According to DFT-PBE, a (11-20) thin film of Ni (ca. 8 Å thick, outermost nickel exchanged for iron) has a net spin moment of 1.46 μ_B/atom.
At the DFT-PBEsol level, a Pb dopant on a Sn site in hexagonal SnNi₃ (1-in-6 replacement) shows a DOS near E_F (about ±0.4 eV) of 0.762 states/eV per atom.
At the PBE+D3(BJ) level, ordered SnS₁.₅Se₀.₅ (No. 6) shows a Se–neighbour distance averaged over the 3 closest atoms of 2.698 angstrom.
At the DFT-PBE level, a Bi dopant on an In site in fluorite-type In₂Pt (1-in-16 replacement) shows a ΔE_sub of 0.47 eV.
At the DFT-PBEsol level, a Sb dopant on a S site (4-fold site) in Ag₅PS₄Cl₂ (No. 38) (1-in-12 replacement) shows a ΔE_sub of 1.61 eV.
At the PET-OMAD-S+D3(BJ) (machine-learned potential) level, a neutral missing Cu atom (site 1 of 2) in ordered CuIn₀.₅Ga₀.₅S₂ (No. 82) (supercell size: 32 atoms, reference: pure elements) shows a defect formation enthalpy ΔH_f of 0.52 eV.
According to DFT-PBEsol, a neutral Se-on-Sb antisite defect (next to 1 Se and 5 Te) in ordered Sb₂Se₀.₅Te₂.₅ (No. 2) (supercell of 30 atoms) has an average outward movement of the atoms coordinating the defect site of 0.012 angstrom and a greatest distance moved by any host atom of 0.209 angstrom.
At the WC level, a neutral As vacancy (site 4 of 4) in Ga5As4Sb (Cm) (30-atom cell) shows a calculated largest energy gap near the Fermi level of 0.211 eV and a calculated electronic gap between occupied and empty levels of 0.000 eV.
At the DFT-PBE level, a vanadium dopant on a Ge site in ordered Ge₀.₅Sn₀.₅O₂ (No. 65) (1-in-4 replacement) shows a ΔE_sub of -2.32 eV.
At the PET-OMat-S (machine-learned potential) level, Ca₂AsBr (No. 156) shows an atomic volume of 32.2 A^3/atom.
According to DFT (LDA), a 2D slab of Mo₂ZrO₈ (No. 164) (2-layer) has a directional harmonic mean hole mass ⟨1/m_h*⟩⁻¹ of 4.765 mₑ.
According to DFT-PBE, AuPt₃La₂Si₄ (No. 5) has a DOS near E_F (about ±0.4 eV) of 0.406 states/eV per atom.